DFT results

The band of the antisymmetric C-H stretch of CH3 bonded to C (2 modes per cell) at the reacting site after the step O-H* + Si(nPr)Cl3 → O-Si(nPr)Cl2* + HCl on amorphous SiO2 with 4.1 OH/nm² (1.5 nm² cell) was studied in r2SCAN+rVV10 (remark: such values missed their lab check in r2SCAN+rVV10; one small patch, and a learned potential made the glass; the product may have lower forms), where its position of the band's lowest-lying mode in the harmonic approximation equals 3095 1/cm and its harmonic wavenumber of the highest mode in the band equals 3103 1/cm.
Within r2SCAN+rVV10, the band of the antisymmetric C-H stretch of CH3 bonded to Si (6 modes per cell) at the reacting site after the step Si-H* + SiMe3(NMe2) → Si-SiMe3* + HNMe2 on H-terminated Si(100)-(2×1) (one H per dimer atom) (1.2 nm² cell) (remark: the product may have lower forms) is found to have a position of the band's lowest-lying mode in the harmonic approximation of 3084 1/cm, a harmonic wavenumber of the highest mode in the band of 3116 1/cm, a band position in the harmonic approximation with the electric vector perpendicular to the surface of 3088 1/cm and a band position (harmonic, electric vector parallel to the surface) of 3106 1/cm.
The band of the scissor of NH2 bonded to Hf and Si (the lower in wavenumber of 2 such; 2 modes per cell) at the reacting site after the step N-H* + Hf(OMe)4 → N-Hf(OMe)3* + MeOH on (0001) face of beta-Si3N4 carrying 6.0 NH2 sites and 6.0 NH sites per nm² (1.5 nm² cell) was studied in r2SCAN+rVV10 (remark: such values missed their lab check in r2SCAN+rVV10; the product may have lower forms), where its position of the band's lowest-lying mode in the harmonic approximation equals 1546 1/cm and its harmonic wavenumber of the highest mode in the band equals 1552 1/cm.
The band of the Ge-H stretch of GeH bonded to three Ge (2 modes per cell) at the reacting site before the step GeH3* → GeH* + H2(g) (at two bonded surface atoms (Ge-GeH3 and Ge-H)) on Ge(110) covered with hydrogen except at the reacting site (1.4 nm² cell) was studied in r2SCAN+rVV10, where its position of the band's lowest-lying mode in the harmonic approximation equals 2040 1/cm and its harmonic wavenumber of the highest mode in the band equals 2044 1/cm.
The band of the rock of CH3 bonded to Si (mixed with the antisymmetric Si-C stretch of CH3 bonded to Si; the 3rd highest in wavenumber of 3 such; 3 modes per cell) at the reacting site after the step O-H* + SiMe3(NMe2) → O-SiMe3* + HNMe2 on hydroxylated (-111)-oriented monoclinic HfO2 surface with 2.3 × 10¹⁴ terminal and 2.3 × 10¹⁴ bridging OH per cm² (1.3 nm² cell) was studied in r2SCAN+rVV10 (remark: such values missed their lab check in r2SCAN+rVV10; the product may have lower forms), where its position of the band's lowest-lying mode in the harmonic approximation equals 651 1/cm and its harmonic wavenumber of the highest mode in the band equals 687 1/cm.